Simulation summary

| Formula | Symmetry | Case | Functional | Remark | Result |
|---|---|---|---|---|---|
| strontium imide (SrNH) | #62 | Li substitutional on Sr (LiSr), at the allowed chemical potentials that minimize its formation energy | r2SCAN with HSE06 band edges | further charges may be stable | formation energy with Fermi level at valence band top (charge +1) 1.81 eV; formation energy with Fermi level at valence band top (charge -1) 2.54 eV |
| B1 lead telluride | - | Pb on the Te site (PbTe), at the allowed chemical potentials that minimize its formation energy | r2SCAN+rVV10 with HSE06 band edges | - | formation energy with Fermi level at valence band top (charge +4) -0.26 eV; formation energy with Fermi level at valence band top (charge +3) 0.50 eV; formation energy with Fermi level at valence band top (charge +2) 1.06 eV; formation energy with Fermi level at valence band top (charge +1) 1.13 eV; formation energy with Fermi level at valence band top (charge -1) 1.95 eV; formation energy with Fermi level at valence band top (charge -2) 2.43 eV |
| baryte (barium sulfate) | - | F substitutional on O (FO), growth environment most conducive to this defect, lattice site 4c (0.19, 0.25, 0.55) | r2SCAN with HSE06 band edges | - | formation energy with Fermi level at valence band top (charge +1) -2.19 eV; formation energy with Fermi level at valence band top (charge 0) 0.95 eV; formation energy with Fermi level at valence band top (charge -1) 4.52 eV |
| Bi₃SbTe₆ | #166 | O substitutional on Te (OTe), growth environment most conducive to this defect, lattice site 6c (0, 0, 0.21) | r2SCAN+rVV10 with HSE06 band edges | - | formation energy with Fermi level at valence band top (charge 0) 1.48 eV; formation energy with Fermi level at valence band top (charge -1) 2.38 eV; formation energy with Fermi level at valence band top (charge -2) 3.32 eV |
| Zn8TeSe7 | F-43m | Se on Te's site, in the growth that favours it most | r2SCAN with HSE06 band edges | Its formation energy is below zero at every Fermi level, so either the crystal takes up this defect in bulk, or a competing phase that would limit it isn't listed | formation energy with Fermi level at valence band top (charge 0) -0.25 eV |
| ScTiSbO6 | P-31c | Ti on Sc's site, in the growth that favours it most | r2SCAN with HSE06 band edges | - | formation energy with Fermi level at valence band top (charge +1) -2.05 eV; formation energy with Fermi level at valence band top (charge 0) 1.43 eV; formation energy with Fermi level at valence band top (charge -1) 5.36 eV |
| γ-TeO2 | P212121 | Sb on Te's site, in the growth that favours it most | r2SCAN with HSE06 band edges | - | formation energy with Fermi level at valence band top (charge +1) 0.50 eV; formation energy with Fermi level at valence band top (charge 0) 1.45 eV; formation energy with Fermi level at valence band top (charge -1) 2.64 eV |
| chalcopyrite GaSb₀.₅As₀.₅ | - | Si substitutional on Ga (SiGa), at the allowed chemical potentials that minimize its formation energy | r2SCAN+rVV10 with HSE06 band edges | - | formation energy with Fermi level at valence band top (charge +1) 0.19 eV; formation energy with Fermi level at valence band top (charge 0) 1.25 eV; formation energy with Fermi level at valence band top (charge -1) 2.83 eV |